Within r2SCAN, Tl2HgSnSe4 (space group I-42m) is found to have a refractive indices for light polarised (across c) of 2.964 and a refractive indices for light polarised (along c) of 3.197.
GdFe3(BO3)4 (space group R32) was studied in r2SCAN+U (remark: has imaginary modes), where its most imaginary phonon frequency equals -26 cm-1, its highest phonon frequency equals 1409 cm-1 and its highest longitudinal phonon frequency at gamma equals 1398 cm-1.
double perovskite La₂MgGeO₆ was studied in r2SCAN, where its static permittivity equals 26.
indium sulfide (InS) (space group P-6m2) was studied in HSE06 + SOC, where its undoped conductivity over relaxation time (900 K) equals 0.00015 ×10¹⁸ per Ω m s.
Within r2SCAN, barium niobium oxide (Ba₄Nb₃O₁₀) (space group I4/mmm) is found to have a superconducting temperature at other mu star (0.10) of 0.00 K and a superconducting temperature at other mu star (0.16) of 0.00 K.
TlGeS₂ (space group Pnma) was studied in r2SCAN+rVV10 and r2SCAN, where its strongest infrared line equals 288 cm-1, its strongest infrared line's intensity equals 197 km/mol, its total infrared intensity equals 1305 km/mol and its highest polar longitudinal frequency equals 433 cm-1.
Within r2SCAN, NaTm(SO₄)₂ (space group P2₁/m) is found to have an isochoric specific heat at 298 K of 0.513 J/(g K).
Within r2SCAN, BaGe(BO₃)₂ (space group R-3) (T = 300 K) is found to have a lattice thermal conductivity within one 100 nm grain (a) of 5.4 W/(m K), a lattice thermal conductivity within one 100 nm grain (b) of 5.4 W/(m K) and a lattice thermal conductivity within one 100 nm grain (c) of 2.0 W/(m K).
N-type carriers in zirconium aluminum carbide (Zr₂Al₄C₅) (space group R-3m) was studied in r2SCAN + SOC (remark: The undoped crystal's own electrons and holes change the coefficient by 10 μV/K or more up to 10²¹ per cm³ at 300 K, up to 10²¹ at 600 K and up to 10²¹ at 900 K, and the second set's often at heavier doping and lower temperature too. Those values hang on the overlap, and on giving electrons and holes the same relaxation time. r2SCAN can close a real gap. HSE06 gives these bands no gap), where its Seebeck coefficient at 600 K (doping 1e+18 per cm³) equals -5 μV/K, its Seebeck coefficient at 600 K (doping 1e+19 per cm³) equals -5 μV/K, its Seebeck coefficient at 600 K (doping 1e+20 per cm³) equals -5 μV/K and its Seebeck coefficient at 600 K (doping 1e+21 per cm³) equals -7 μV/K.
bismuth tantalum oxide (Bi₇Ta₃O₁₈) (space group P1) was studied in r2SCAN (remark: signs depend on the cell's orientation), where its piezoelectric strain coefficient (d21) equals 5.1 pC/N, its piezoelectric strain coefficient (d22) equals -2.6 pC/N, its piezoelectric strain coefficient (d23) equals -1.4 pC/N, its piezoelectric strain coefficient (d24) equals 7.3 pC/N, its piezoelectric strain coefficient (d25) equals -8.9 pC/N and its piezoelectric strain coefficient (d26) equals -1.8 pC/N.
rock-salt ZrN (space group Fm-3m) (at 600 K) was studied in r2SCAN, where its median free path (heat carriers) equals 120 nm, its median speed (heat carriers) equals 3.8 km/s and its median lifetime (heat carriers) equals 26 ps.
Ca₅GeSe₆ (space group C2/m) was studied in r2SCAN+rVV10 and r2SCAN, where its strongest infrared line equals 196 cm-1, its strongest infrared line's intensity equals 802 km/mol, its total infrared intensity equals 4236 km/mol and its highest polar longitudinal frequency equals 265 cm-1.
Within r2SCAN, Ba₂YO₃F (space group P4/nmm) (remark: has imaginary modes) is found to have a most imaginary phonon frequency of -91 cm-1, a highest phonon frequency of 683 cm-1 and a highest longitudinal phonon frequency at gamma of 617 cm-1.
Within r2SCAN, potassium tantalum oxide (K₂Ta₄O₁₁) (space group R-3c) (T = 300 K) is found to have a frequency below which heat is carried in 100 nm grains (50%) of 92 cm-1 and a frequency below which heat is carried in 100 nm grains (90%) of 366 cm-1.
Within r2SCAN, PdCrSnO6 (space group P42nm) (at 300 K) is found to have a frequency below which heat is carried in 100 nm grains (50%) of 114 cm-1 and a frequency below which heat is carried in 100 nm grains (90%) of 238 cm-1.
AgCuCdSiS₄ (space group I-4) was studied in r2SCAN, where its percent change of axes for 1 percent of volume (a) equals 0.27 and its percent change of axes for 1 percent of volume (c) equals 0.46.